Relaxed structures from a DFT study of a neutral B atom on Ga's site in H-covered GaN(000-1)

They can include metastable forms and reference structures, such as a clean host or a free molecule. Learned potentials proposed many of the starting structures, and made any amorphous part.

A slab (BGa59H27N63), relaxed in r2SCAN+rVV10 with the first 45 atoms held:
150
Lattice="11.0051 0 0 -5.5026 9.5307 0 0 0 27.5" pbc="T T F"
H 3.243 0.852 6
H 8.646 2.382 6
H -0.883 3.12 6
H -2.26 4.028 6
H 3.143 5.559 6
H 4.619 6.297 6
H 3.243 7.205 6
H -2.359 8.736 6
H -0.883 9.474 6
N 3.668 0 6.337
N -1.834 3.177 6.337
N 3.668 6.354 6.337
H 9.171 0 6.707
H 0.917 1.588 6.707
H 6.42 1.588 6.707
H 3.668 3.177 6.707
H 0.917 4.765 6.707
H 6.42 4.765 6.707
H -1.834 6.354 6.707
H -4.585 7.942 6.707
H 0.917 7.942 6.707
Ga 3.668 0 8.277
Ga 9.171 0 8.277
Ga 0.917 1.588 8.277
Ga 6.42 1.588 8.277
Ga -1.834 3.177 8.277
Ga 3.668 3.177 8.277
Ga 0.917 4.765 8.277
Ga 6.42 4.765 8.277
Ga -1.834 6.354 8.277
Ga 3.668 6.354 8.277
Ga -4.585 7.942 8.277
Ga 0.917 7.942 8.277
N 1.834 0 8.915
N 7.337 0 8.915
N -0.917 1.588 8.915
N 4.586 1.588 8.915
N 1.834 3.177 8.915
N 7.337 3.177 8.915
N -0.917 4.765 8.915
N 4.585 4.765 8.915
N -3.668 6.354 8.915
N 1.834 6.354 8.915
N -0.917 7.942 8.915
N 4.585 7.942 8.915
Ga 1.834 3.178 10.849
Ga 1.837 -0.001 10.861
Ga 7.337 0 10.85
Ga -0.919 1.591 10.861
Ga 4.583 1.586 10.864
Ga 7.341 3.177 10.862
Ga -0.918 4.762 10.864
Ga 4.584 4.767 10.862
Ga -3.669 6.355 10.85
Ga 1.836 6.353 10.862
Ga -0.919 7.946 10.862
Ga 4.585 7.941 10.864
N 3.666 0 11.514
N 9.173 0.002 11.506
N 0.917 1.587 11.501
N 6.42 1.59 11.502
N -1.834 3.175 11.514
N 3.667 3.177 11.506
N 0.918 4.765 11.508
N 6.419 4.764 11.504
N -1.833 6.354 11.5
N 3.668 6.353 11.508
N -4.585 7.945 11.508
N 0.917 7.941 11.504
Ga 9.173 0.003 13.45
Ga 0.919 1.585 13.439
Ga 6.424 1.591 13.444
Ga 3.665 3.177 13.45
Ga 6.421 4.763 13.446
Ga -1.835 6.356 13.441
Ga 3.665 6.351 13.449
Ga 0.918 7.94 13.446
Ga 3.662 0.001 13.459
Ga -1.834 3.175 13.458
Ga 0.919 4.764 13.453
Ga -4.583 7.948 13.453
N 1.828 0.009 14.116
N 7.337 0 14.091
N -0.905 1.587 14.106
N 4.589 1.59 14.084
N 1.829 3.167 14.104
N 7.337 3.177 14.101
N -0.919 4.77 14.085
N 4.586 4.764 14.093
N -3.668 6.354 14.091
N 1.833 6.353 14.101
N -0.917 7.941 14.092
N 4.583 7.94 14.084
Ga -0.891 1.598 16.049
Ga 4.599 1.582 16.018
Ga 1.813 3.159 16.048
Ga -0.916 4.765 16.021
Ga 4.591 4.771 16.033
Ga 7.324 6.355 16.031
Ga 4.585 7.927 16.018
Ga -0.911 7.954 16.032
Ga 1.826 9.529 16.032
Ga 1.824 0.017 16.073
Ga 7.34 3.178 16.051
Ga 1.831 6.351 16.051
N 3.679 0.007 16.665
N 6.42 1.582 16.687
N -1.821 3.18 16.667
N 3.668 3.172 16.661
N 0.908 4.755 16.667
N 6.417 4.772 16.695
N -1.837 6.359 16.684
N 3.674 6.351 16.687
N 0.913 7.948 16.695
N 6.409 7.936 16.666
N 3.672 9.529 16.661
N 0.914 1.594 16.817
B 0.959 1.517 18.422
Ga 9.245 0.029 18.57
Ga 3.526 0.074 18.605
Ga 6.476 1.655 18.64
Ga 3.606 3.127 18.569
Ga 9.174 3.15 18.616
Ga 0.939 4.749 18.616
Ga 6.465 4.7 18.649
Ga 3.583 6.339 18.639
Ga -1.845 6.373 18.598
Ga 0.951 7.87 18.649
Ga -4.578 8.102 18.605
N 1.674 0.277 18.999
N -0.618 1.585 19.012
N 1.688 2.916 19.012
N 7.392 0.005 19.214
N 4.596 1.591 19.222
N 4.554 4.72 19.214
N -0.923 4.776 19.221
N -3.697 6.426 19.216
N 4.578 7.934 19.222
N -0.966 8.003 19.216
N 7.398 3.171 19.26
N 1.809 6.298 19.26
H -0.494 1.545 20.025
H 1.66 2.788 20.025
H 7.415 0.012 20.234
H 4.578 1.612 20.241
H 4.536 4.704 20.234
H -0.927 4.782 20.24
H -3.678 6.419 20.237
H -0.969 7.984 20.236
H 4.569 7.96 20.241

A slab (BGa59H27N63), relaxed in r2SCAN+rVV10 with the first 45 atoms held:
150
Lattice="11.0051 0 0 -5.5026 9.5307 0 0 0 27.5" pbc="T T F"
H 3.243 0.852 6
H 8.646 2.382 6
H -0.883 3.12 6
H -2.26 4.028 6
H 3.143 5.559 6
H 4.619 6.297 6
H 3.243 7.205 6
H -2.359 8.736 6
H -0.883 9.474 6
N 3.668 0 6.337
N -1.834 3.177 6.337
N 3.668 6.354 6.337
H 9.171 0 6.707
H 0.917 1.588 6.707
H 6.42 1.588 6.707
H 3.668 3.177 6.707
H 0.917 4.765 6.707
H 6.42 4.765 6.707
H -1.834 6.354 6.707
H -4.585 7.942 6.707
H 0.917 7.942 6.707
Ga 3.668 0 8.277
Ga 9.171 0 8.277
Ga 0.917 1.588 8.277
Ga 6.42 1.588 8.277
Ga -1.834 3.177 8.277
Ga 3.668 3.177 8.277
Ga 0.917 4.765 8.277
Ga 6.42 4.765 8.277
Ga -1.834 6.354 8.277
Ga 3.668 6.354 8.277
Ga -4.585 7.942 8.277
Ga 0.917 7.942 8.277
N 1.834 0 8.915
N 7.337 0 8.915
N -0.917 1.588 8.915
N 4.586 1.588 8.915
N 1.834 3.177 8.915
N 7.337 3.177 8.915
N -0.917 4.765 8.915
N 4.585 4.765 8.915
N -3.668 6.354 8.915
N 1.834 6.354 8.915
N -0.917 7.942 8.915
N 4.585 7.942 8.915
Ga 1.833 3.177 10.849
Ga 1.838 0.001 10.864
Ga 7.336 0.001 10.85
Ga -0.917 1.591 10.862
Ga 4.585 1.585 10.861
Ga 7.338 3.177 10.864
Ga -0.917 4.763 10.863
Ga 4.585 4.769 10.861
Ga 1.838 6.352 10.864
Ga 7.336 6.353 10.85
Ga -0.919 7.946 10.863
Ga 4.584 7.939 10.862
N 3.67 0.002 11.514
N 9.172 0 11.502
N 0.918 1.59 11.509
N 6.417 1.589 11.509
N -1.834 3.177 11.507
N 3.67 3.177 11.499
N 0.918 4.764 11.509
N 6.417 4.765 11.509
N -1.833 6.354 11.502
N 3.67 6.352 11.514
N -4.586 7.943 11.501
N 0.917 7.941 11.501
Ga 9.171 0 13.443
Ga -1.834 3.177 13.448
Ga 3.668 3.177 13.436
Ga -1.834 6.354 13.443
Ga -4.585 7.942 13.443
Ga 0.917 7.942 13.443
Ga 3.668 0.004 13.459
Ga 0.921 1.59 13.454
Ga 6.417 1.591 13.454
Ga 0.921 4.764 13.454
Ga 6.417 4.763 13.454
Ga 3.668 6.35 13.459
N 7.337 0 14.09
N -0.917 1.588 14.091
N 4.579 1.601 14.109
N 1.848 3.177 14.108
N 7.34 3.177 14.091
N -0.918 4.766 14.091
N 4.579 4.753 14.109
N -3.668 6.354 14.09
N 1.832 6.357 14.091
N -0.917 7.941 14.091
N 4.586 7.943 14.091
N -3.671 9.528 14.091
Ga 7.327 0 16.031
Ga -0.912 1.597 16.032
Ga 7.344 3.177 16.035
Ga -0.912 4.757 16.032
Ga 1.83 6.361 16.035
Ga 7.327 6.354 16.031
Ga 4.591 7.934 16.032
Ga -0.912 7.951 16.032
Ga -3.673 9.524 16.035
Ga 4.58 1.599 16.054
Ga 1.846 3.177 16.053
Ga 4.58 4.755 16.054
N 3.672 0.002 16.663
N 9.171 0 16.688
N 0.917 1.593 16.663
N 6.416 1.586 16.663
N -1.826 3.177 16.688
N 0.917 4.761 16.663
N 6.416 4.768 16.663
N -1.834 6.354 16.688
N 3.672 6.352 16.663
N 0.913 7.95 16.689
N 6.416 7.935 16.689
N 3.668 3.177 16.832
B 3.668 3.177 18.399
Ga 9.171 0 18.606
Ga 3.581 0.076 18.606
Ga 1.027 1.551 18.606
Ga 6.398 1.702 18.606
Ga 9.099 3.177 18.645
Ga 6.398 4.651 18.605
Ga 1.027 4.803 18.605
Ga 3.581 6.278 18.605
Ga -1.834 6.354 18.606
Ga 0.953 7.88 18.646
Ga -4.549 8.005 18.646
N 4.431 1.856 19.003
N 2.142 3.177 19.004
N 4.431 4.498 19.003
N 7.299 0.04 19.211
N -0.864 1.602 19.211
N -0.864 4.752 19.21
N 7.299 6.314 19.211
N 4.57 7.889 19.211
N -0.932 7.995 19.211
N 1.836 0.004 19.279
N 7.332 3.177 19.279
N 1.836 6.35 19.279
H 4.379 1.945 20.019
H 2.245 3.177 20.02
H 4.379 4.409 20.019
H 7.315 0.053 20.231
H -0.86 1.582 20.231
H -0.86 4.773 20.231
H 7.315 6.301 20.231
H 4.551 7.897 20.231
H -0.951 7.988 20.231

A slab (BGa59H27N63), relaxed in r2SCAN+rVV10 with the first 45 atoms held:
150
Lattice="11.0051 0 0 -5.5026 9.5307 0 0 0 27.5" pbc="T T F"
H 3.243 0.852 6
H 8.646 2.382 6
H -0.883 3.12 6
H -2.26 4.028 6
H 3.143 5.559 6
H 4.619 6.297 6
H 3.243 7.205 6
H -2.359 8.736 6
H -0.883 9.474 6
N 3.668 0 6.337
N -1.834 3.177 6.337
N 3.668 6.354 6.337
H 9.171 0 6.707
H 0.917 1.588 6.707
H 6.42 1.588 6.707
H 3.668 3.177 6.707
H 0.917 4.765 6.707
H 6.42 4.765 6.707
H -1.834 6.354 6.707
H -4.585 7.942 6.707
H 0.917 7.942 6.707
Ga 3.668 0 8.277
Ga 9.171 0 8.277
Ga 0.917 1.588 8.277
Ga 6.42 1.588 8.277
Ga -1.834 3.177 8.277
Ga 3.668 3.177 8.277
Ga 0.917 4.765 8.277
Ga 6.42 4.765 8.277
Ga -1.834 6.354 8.277
Ga 3.668 6.354 8.277
Ga -4.585 7.942 8.277
Ga 0.917 7.942 8.277
N 1.834 0 8.915
N 7.337 0 8.915
N -0.917 1.588 8.915
N 4.586 1.588 8.915
N 1.834 3.177 8.915
N 7.337 3.177 8.915
N -0.917 4.765 8.915
N 4.585 4.765 8.915
N -3.668 6.354 8.915
N 1.834 6.354 8.915
N -0.917 7.942 8.915
N 4.585 7.942 8.915
Ga 7.337 0 10.846
Ga 1.834 3.177 10.848
Ga -3.668 6.354 10.846
Ga 1.835 0.009 10.867
Ga -0.909 1.594 10.868
Ga 4.577 1.592 10.868
Ga 7.338 3.177 10.857
Ga -0.909 4.76 10.868
Ga 4.577 4.762 10.868
Ga 1.835 6.345 10.867
Ga -0.917 7.943 10.857
Ga 4.585 7.942 10.857
N 9.174 0.004 11.494
N 0.926 1.603 11.538
N 6.416 1.59 11.495
N 3.651 3.177 11.536
N 9.169 3.177 11.5
N 0.926 4.751 11.538
N 6.416 4.764 11.495
N -1.831 6.35 11.494
N 3.669 6.356 11.498
N -4.584 7.946 11.496
N 0.919 7.938 11.496
N -1.833 9.529 11.498
Ga 9.174 0.007 13.433
Ga 6.415 1.591 13.434
Ga 9.164 3.177 13.436
Ga 6.415 4.763 13.434
Ga -1.831 6.347 13.433
Ga 3.668 6.359 13.433
Ga -4.581 7.95 13.436
Ga 0.922 7.935 13.436
Ga -1.834 9.526 13.433
Ga 0.937 1.618 13.497
Ga 3.629 3.177 13.494
Ga 0.937 4.736 13.497
N 1.839 0.004 14.08
N 7.338 0.001 14.073
N -0.916 1.594 14.074
N 4.579 1.587 14.068
N 7.333 3.177 14.079
N -0.916 4.76 14.074
N 4.579 4.767 14.068
N -3.667 6.353 14.073
N 1.839 6.35 14.08
N -0.916 7.937 14.068
N 4.587 7.947 14.068
N 1.832 3.177 14.336
Ga 7.326 0.002 16.007
Ga 1.853 0.069 16.018
Ga -0.858 1.648 16.002
Ga 4.524 1.599 15.995
B 1.817 3.177 15.986
Ga 7.325 3.177 16.022
Ga -0.858 4.706 16.002
Ga 4.525 4.755 15.995
Ga 1.853 6.285 16.018
Ga 7.326 6.352 16.007
Ga -0.905 7.938 16
Ga 4.597 7.946 16
N 3.409 3.177 16.544
N 9.201 0.035 16.647
N 6.372 1.591 16.65
N 1.049 1.826 16.551
N 1.049 4.527 16.551
N 6.372 4.763 16.65
N -1.804 6.319 16.647
N 0.928 7.909 16.644
N -4.575 7.975 16.644
N 9.166 3.177 16.662
N 3.685 6.366 16.654
N -1.817 9.519 16.654
Ga 0.978 1.579 18.525
Ga 3.602 3.177 18.471
Ga 0.978 4.775 18.525
Ga 3.59 0.001 18.6
Ga 9.176 0.007 18.561
Ga 6.442 1.658 18.603
Ga 9.087 3.177 18.613
Ga 6.442 4.696 18.603
Ga -1.83 6.346 18.561
Ga 3.59 6.353 18.6
Ga 0.949 7.865 18.596
Ga -4.553 8.02 18.596
N -0.893 1.597 19.148
N 4.561 1.613 19.142
N 4.561 4.741 19.142
N -0.893 4.756 19.148
N 1.814 0.036 19.186
N 1.828 3.177 19.214
N 7.328 3.177 19.249
N 1.814 6.318 19.186
N 7.329 6.357 19.176
N -0.922 7.946 19.191
N 4.58 7.938 19.191
N 1.826 9.528 19.176
H 7.347 0 20.196
H -0.831 1.575 20.166
H 4.52 1.684 20.158
H 1.856 3.177 20.23
H 4.52 4.669 20.158
H -0.831 4.779 20.166
H -3.659 6.354 20.196
H -0.925 7.928 20.211
H 4.577 7.957 20.211

A slab (BGa59H27N63), relaxed in r2SCAN+rVV10 with the first 45 atoms held:
150
Lattice="11.0051 0 0 -5.5026 9.5307 0 0 0 27.5" pbc="T T F"
H 3.243 0.852 6
H 8.646 2.382 6
H -0.883 3.12 6
H -2.26 4.028 6
H 3.143 5.559 6
H 4.619 6.297 6
H 3.243 7.205 6
H -2.359 8.736 6
H -0.883 9.474 6
N 3.668 0 6.337
N -1.834 3.177 6.337
N 3.668 6.354 6.337
H 9.171 0 6.707
H 0.917 1.588 6.707
H 6.42 1.588 6.707
H 3.668 3.177 6.707
H 0.917 4.765 6.707
H 6.42 4.765 6.707
H -1.834 6.354 6.707
H -4.585 7.942 6.707
H 0.917 7.942 6.707
Ga 3.668 0 8.277
Ga 9.171 0 8.277
Ga 0.917 1.588 8.277
Ga 6.42 1.588 8.277
Ga -1.834 3.177 8.277
Ga 3.668 3.177 8.277
Ga 0.917 4.765 8.277
Ga 6.42 4.765 8.277
Ga -1.834 6.354 8.277
Ga 3.668 6.354 8.277
Ga -4.585 7.942 8.277
Ga 0.917 7.942 8.277
N 1.834 0 8.915
N 7.337 0 8.915
N -0.917 1.588 8.915
N 4.586 1.588 8.915
N 1.834 3.177 8.915
N 7.337 3.177 8.915
N -0.917 4.765 8.915
N 4.585 4.765 8.915
N -3.668 6.354 8.915
N 1.834 6.354 8.915
N -0.917 7.942 8.915
N 4.585 7.942 8.915
Ga 7.334 0 10.846
Ga 1.837 0 10.858
Ga -0.91 1.588 10.867
Ga 4.578 1.581 10.867
Ga 1.833 3.169 10.855
Ga 7.34 3.177 10.858
Ga -0.917 4.761 10.858
Ga 4.586 4.77 10.858
Ga -3.67 6.362 10.855
Ga 1.837 6.354 10.858
Ga 4.592 7.942 10.867
Ga -0.924 7.95 10.867
N 3.651 0 11.54
N 9.17 0 11.491
N 0.926 1.573 11.534
N 6.416 1.59 11.497
N -1.833 3.174 11.503
N 3.671 3.179 11.491
N 0.919 4.764 11.497
N 6.421 4.767 11.497
N -1.832 6.352 11.491
N 3.67 6.357 11.503
N 0.914 7.941 11.497
N -4.577 7.958 11.534
Ga 9.166 0 13.426
Ga 6.415 1.591 13.437
Ga 3.671 3.182 13.426
Ga 9.171 3.171 13.442
Ga 0.922 4.762 13.437
Ga 6.425 4.768 13.437
Ga -1.831 6.349 13.426
Ga 3.669 6.359 13.442
Ga 0.912 7.94 13.437
Ga 3.632 0 13.497
Ga 0.936 1.557 13.491
Ga -4.567 7.974 13.491
N 7.334 0 14.069
N 4.579 1.592 14.07
N 10.089 1.581 14.07
N 1.84 3.172 14.069
N 7.336 3.177 14.087
N -0.915 4.763 14.071
N 4.587 4.768 14.071
N -3.662 6.358 14.069
N 1.834 6.354 14.087
N -0.924 7.939 14.07
N 4.587 7.95 14.07
N 1.834 0 14.331
B 1.834 0 15.979
Ga 7.311 0 16.003
Ga -0.859 1.545 15.998
Ga 4.519 1.561 15.999
Ga 1.843 3.105 15.997
Ga 7.337 3.177 16.033
Ga -0.904 4.744 16.004
Ga 4.599 4.787 16.004
Ga -3.659 6.426 15.997
Ga 1.834 6.354 16.033
Ga -0.983 7.97 15.999
Ga 4.644 7.986 15.998
N 3.405 0 16.542
N 1.05 1.36 16.542
N -4.453 8.171 16.542
N 9.156 0 16.653
N 6.367 1.572 16.65
N -1.793 3.139 16.65
N 3.676 3.19 16.654
N 0.93 4.711 16.65
N 6.432 4.82 16.65
N -1.827 6.341 16.654
N 3.71 6.392 16.65
N 0.864 7.959 16.65
Ga 3.527 0 18.522
Ga 0.988 1.466 18.522
Ga -4.514 8.065 18.522
Ga 9.169 0 18.564
Ga 6.444 1.649 18.603
Ga 3.67 3.179 18.564
Ga 9.106 3.168 18.603
Ga 6.46 4.714 18.603
Ga 0.958 4.817 18.603
Ga -1.833 6.352 18.565
Ga 3.604 6.363 18.603
Ga 0.942 7.882 18.603
N -0.882 1.585 19.142
N 4.566 1.561 19.142
N 1.82 3.145 19.143
N -3.682 6.385 19.143
N 4.62 7.946 19.142
N -0.937 7.97 19.142
N 7.334 0 19.193
N 7.337 3.177 19.218
N -0.915 4.763 19.193
N 4.587 4.768 19.193
N 1.835 6.354 19.218
N 1.835 0 19.316
H 7.352 0 20.213
H 4.516 1.517 20.16
H -0.82 1.564 20.16
H 1.807 3.08 20.161
H -0.924 4.778 20.213
H 4.578 4.753 20.212
H -3.696 6.45 20.161
H -0.986 8.014 20.16
H 4.683 7.967 20.16

A slab (BGa59H27N63), relaxed in r2SCAN+rVV10 with the first 45 atoms held:
150
Lattice="11.0051 0 0 -5.5026 9.5307 0 0 0 27.5" pbc="T T F"
H 3.243 0.852 6
H 8.646 2.382 6
H -0.883 3.12 6
H -2.26 4.028 6
H 3.143 5.559 6
H 4.619 6.297 6
H 3.243 7.205 6
H -2.359 8.736 6
H -0.883 9.474 6
N 3.668 0 6.337
N -1.834 3.177 6.337
N 3.668 6.354 6.337
H 9.171 0 6.707
H 0.917 1.588 6.707
H 6.42 1.588 6.707
H 3.668 3.177 6.707
H 0.917 4.765 6.707
H 6.42 4.765 6.707
H -1.834 6.354 6.707
H -4.585 7.942 6.707
H 0.917 7.942 6.707
Ga 3.668 0 8.277
Ga 9.171 0 8.277
Ga 0.917 1.588 8.277
Ga 6.42 1.588 8.277
Ga -1.834 3.177 8.277
Ga 3.668 3.177 8.277
Ga 0.917 4.765 8.277
Ga 6.42 4.765 8.277
Ga -1.834 6.354 8.277
Ga 3.668 6.354 8.277
Ga -4.585 7.942 8.277
Ga 0.917 7.942 8.277
N 1.834 0 8.915
N 7.337 0 8.915
N -0.917 1.588 8.915
N 4.586 1.588 8.915
N 1.834 3.177 8.915
N 7.337 3.177 8.915
N -0.917 4.765 8.915
N 4.585 4.765 8.915
N -3.668 6.354 8.915
N 1.834 6.354 8.915
N -0.917 7.942 8.915
N 4.585 7.942 8.915
Ga 7.343 0.001 10.844
Ga -3.671 6.36 10.844
Ga 1.82 0.031 10.892
Ga -0.883 1.592 10.893
Ga 4.588 1.587 10.85
Ga 1.817 3.148 10.879
Ga 7.346 3.177 10.855
Ga -0.92 4.767 10.851
Ga 4.582 4.763 10.856
Ga 1.834 6.349 10.855
Ga 4.583 7.937 10.85
Ga -0.921 7.951 10.856
N 3.663 0.006 11.488
N 9.181 0.003 11.48
N 6.422 1.59 11.485
N -1.827 3.176 11.488
N 3.664 3.172 11.48
N 0.915 4.76 11.482
N 6.42 4.765 11.49
N -1.834 6.357 11.483
N 3.667 6.352 11.49
N 0.917 7.942 11.49
N -4.588 7.952 11.482
N 0.918 1.589 11.738
Ga 9.244 0.026 13.411
Ga 3.609 0.051 13.418
B 0.918 1.588 13.406
Ga 6.434 1.591 13.418
Ga 3.61 3.127 13.41
Ga -1.764 3.153 13.419
Ga 0.904 4.693 13.413
Ga 6.421 4.764 13.425
Ga 3.66 6.343 13.423
Ga -1.84 6.366 13.415
Ga 0.919 7.941 13.425
Ga -4.599 8.02 13.413
N 7.385 0.009 14.048
N 1.701 0.232 13.973
N -0.65 1.588 13.968
N 1.702 2.946 13.967
N 4.554 4.728 14.049
N -3.683 6.4 14.048
N -0.948 7.978 14.05
N 4.597 1.59 14.056
N 7.384 3.169 14.058
N -0.923 4.777 14.057
N 1.818 6.309 14.058
N 4.58 7.934 14.056
Ga -0.853 1.597 15.938
Ga 1.796 3.127 15.937
Ga 7.338 0.004 15.983
Ga 1.805 0.052 15.952
Ga 4.592 1.58 15.987
Ga 7.348 3.173 16.003
Ga -0.912 4.758 15.988
Ga 4.583 4.766 15.984
Ga 1.833 6.342 16.003
Ga 7.325 6.366 15.984
Ga 4.591 7.933 15.987
Ga -0.921 7.959 15.985
N 3.649 0.006 16.615
N 9.188 0.019 16.61
N 6.417 1.581 16.638
N -1.809 3.157 16.615
N 3.645 3.172 16.611
N 0.923 4.734 16.616
N 6.417 4.773 16.628
N -1.834 6.354 16.635
N 3.677 6.354 16.638
N 0.914 7.949 16.628
N -4.58 7.962 16.615
N 0.914 1.595 16.691
Ga 9.179 0.01 18.528
Ga 3.656 3.175 18.528
Ga -1.834 6.354 18.549
Ga 3.58 0.001 18.574
Ga 0.957 1.521 18.631
Ga 6.458 1.653 18.591
Ga 9.104 3.167 18.574
Ga 6.459 4.7 18.584
Ga 0.96 4.819 18.575
Ga 3.594 6.354 18.591
Ga 0.955 7.876 18.584
Ga -4.541 8.02 18.574
N -0.918 1.59 19.189
N 4.582 1.587 19.155
N 1.835 3.179 19.189
N 7.345 3.178 19.215
N -0.912 4.759 19.157
N 4.586 4.761 19.161
N 1.83 6.348 19.216
N 7.331 6.358 19.162
N 4.59 7.945 19.155
N -0.917 7.95 19.161
N 1.839 9.529 19.162
N -3.664 9.524 19.257
H 4.558 1.602 20.175
H 10.046 1.573 20.207
H 1.87 3.206 20.208
H 4.574 4.732 20.181
H -0.916 4.765 20.176
H -3.665 6.368 20.181
H -0.93 7.947 20.181
H 4.588 7.974 20.174
H 1.87 9.525 20.181

A slab (BGa59H27N63), relaxed in r2SCAN+rVV10 with the first 45 atoms held:
150
Lattice="11.0051 0 0 -5.5026 9.5307 0 0 0 27.5" pbc="T T F"
H 3.243 0.852 6
H 8.646 2.382 6
H -0.883 3.12 6
H -2.26 4.028 6
H 3.143 5.559 6
H 4.619 6.297 6
H 3.243 7.205 6
H -2.359 8.736 6
H -0.883 9.474 6
N 3.668 0 6.337
N -1.834 3.177 6.337
N 3.668 6.354 6.337
H 9.171 0 6.707
H 0.917 1.588 6.707
H 6.42 1.588 6.707
H 3.668 3.177 6.707
H 0.917 4.765 6.707
H 6.42 4.765 6.707
H -1.834 6.354 6.707
H -4.585 7.942 6.707
H 0.917 7.942 6.707
Ga 3.668 0 8.277
Ga 9.171 0 8.277
Ga 0.917 1.588 8.277
Ga 6.42 1.588 8.277
Ga -1.834 3.177 8.277
Ga 3.668 3.177 8.277
Ga 0.917 4.765 8.277
Ga 6.42 4.765 8.277
Ga -1.834 6.354 8.277
Ga 3.668 6.354 8.277
Ga -4.585 7.942 8.277
Ga 0.917 7.942 8.277
N 1.834 0 8.915
N 7.337 0 8.915
N -0.917 1.588 8.915
N 4.586 1.588 8.915
N 1.834 3.177 8.915
N 7.337 3.177 8.915
N -0.917 4.765 8.915
N 4.585 4.765 8.915
N -3.668 6.354 8.915
N 1.834 6.354 8.915
N -0.917 7.942 8.915
N 4.585 7.942 8.915
Ga 7.332 0.006 10.844
Ga 7.332 6.348 10.844
Ga -0.913 1.591 10.856
Ga 4.566 1.616 10.893
Ga 1.868 3.177 10.879
Ga 7.342 3.177 10.85
Ga 4.565 4.737 10.893
Ga -0.913 4.763 10.856
Ga 1.834 6.357 10.85
Ga 4.581 7.934 10.856
Ga -0.922 7.95 10.856
Ga -3.668 9.528 10.85
N 3.665 0.008 11.488
N 9.171 0 11.488
N 0.924 1.589 11.482
N 6.413 1.596 11.482
N -1.832 3.177 11.49
N 0.924 4.765 11.482
N 6.413 4.758 11.482
N 3.665 6.346 11.488
N -1.834 6.354 11.488
N 0.915 7.944 11.484
N 6.417 7.941 11.484
N 3.667 3.177 11.738
Ga 9.17 0 13.421
Ga 3.651 0.075 13.418
Ga 0.99 1.612 13.413
Ga 6.362 1.641 13.413
Ga -1.825 3.177 13.423
B 3.668 3.177 13.404
Ga 0.99 4.742 13.413
Ga 6.362 4.713 13.413
Ga 3.651 6.278 13.418
Ga -1.835 6.354 13.421
Ga 6.414 7.933 13.418
Ga 0.911 7.951 13.418
N 7.306 0.036 14.047
N -0.871 1.596 14.049
N 4.451 1.821 13.968
N 2.101 3.177 13.967
N 4.451 4.534 13.968
N -0.871 4.758 14.049
N 7.306 6.317 14.047
N 4.568 7.899 14.049
N -0.934 7.986 14.049
N 7.347 3.177 14.065
N 1.827 6.364 14.065
N -3.675 9.521 14.065
Ga 4.56 1.632 15.936
Ga 1.883 3.177 15.935
Ga 4.56 4.722 15.936
Ga 7.316 0.009 15.983
Ga -0.9 1.601 15.984
Ga 7.338 3.177 16.005
Ga -0.9 4.753 15.984
Ga 7.316 6.345 15.983
Ga 1.832 6.355 16.005
Ga 4.587 7.921 15.984
Ga -0.915 7.963 15.984
Ga -3.67 9.529 16.005
N 3.683 0.026 16.614
N 9.17 0 16.624
N 0.931 1.615 16.614
N 6.389 1.588 16.614
N -1.826 3.177 16.637
N 0.931 4.739 16.614
N 6.389 4.766 16.614
N 3.683 6.328 16.614
N -1.835 6.354 16.624
N 6.414 7.934 16.638
N 0.912 7.951 16.638
N 3.667 3.177 16.683
Ga 9.17 0 18.54
Ga -1.835 6.354 18.54
Ga 3.597 0.011 18.572
Ga 0.961 1.533 18.572
Ga 6.445 1.655 18.572
Ga 3.667 3.177 18.586
Ga 9.094 3.177 18.59
Ga 6.445 4.699 18.572
Ga 0.961 4.821 18.572
Ga 3.597 6.343 18.572
Ga 0.954 7.877 18.59
Ga -4.548 8.008 18.59
N 1.837 0.006 19.208
N 7.332 0.005 19.162
N -0.912 1.59 19.162
N 4.588 1.582 19.188
N 1.826 3.177 19.188
N 7.329 3.177 19.208
N -0.912 4.764 19.162
N 4.588 4.772 19.188
N 1.837 6.348 19.208
N 7.332 6.349 19.162
N -0.92 7.948 19.162
N 4.583 7.936 19.162
H 7.349 0.019 20.182
H 4.592 1.576 20.207
H 10.096 1.568 20.181
H 1.82 3.177 20.208
H -0.909 4.786 20.181
H 4.592 4.778 20.207
H -3.656 6.335 20.182
H -0.941 7.94 20.181
H 4.562 7.944 20.181
